Simulation summary

[mBEEF] tetragonal RuPdGa₂(110) surface (P4/mmm), 10.8 Å thick (remark: doubtful): average DOS within approximately ±0.2 eV of the Fermi level = 0.417 states/eV per atom
[DFT (PBEsol)] trigonal Pt₂Ag(0001) surface (P3̄m1), 14.0 Å thick: calculated bandgap = 0.00 eV